compound  system  functional  remark  quadrupole coupling C_Q of ¹¹⁵In [MHz]
a-In-Ga-O (cation ratio In:Ga = 2:1)  In atom (bonded to 6 O at 2.10 to 2.45 Å), pristine, quenched model 7  LAK on r²SCAN geometries  such values missed their lab check, which had only other elements; a learned potential made the glass  220
a-In-Zn-O (cation ratio In:Zn = 5:1)  In atom (bonded to 5 O at 2.06 to 2.21 Å) (the lower in coupling of 2 such), pristine, quenched model 6  r²SCAN with semicore states  such values missed their lab check, which had only other elements; a learned potential made the glass  -227